## hexagonal Co-Ni-Cu-Zn compound Co₃NiCu₃Zn (space group P-6m2)
r2SCAN results
remark: doubtful: it includes the strain energy of another functional's geometry
E_form: 0.1 eV/atom

## Ca2AuScO4 (space group P4/mmm)
MACE-MPA-0 (machine-learned potential) results
E_form: -2.3 eV/atom

## hexagonal Ru-Rh compound Ru₃Rh (space group P-6m2)
r2SCAN results
E_form: 0.0 eV/atom

## cubic perovskite PbTiO₃, Pm-3m starting model
PBEsol results
E_form: -2.4 eV/atom
experimental value: PbTiO3 (distorted CaTiO3 type, P4mm): formation enthalpy -286.5 kcal/mol, or -2.485 eV/atom (298 K)